Calculated properties

Crystal & Symmetry & Case & Theory & Volume per atom [Å³ per atom] \\
\hline
ordered SnSe₀.₇₅Te₀.₂₅ & Cmmm & +1.2% biaxial strain in the (010) plane & mBEEF & 29.1 \\
Sr3Al2Sn4 & C2/m & - & LDA & 27.8 \\
Zn2MoO4 & C2/c & - & MACE-MPA-0 (machine-learned potential) & 14.5 \\
Li₂CdGeSe₃Te & Cm & - & PET-MAD-S 1.6 (machine-learned potential) & 26.0 \\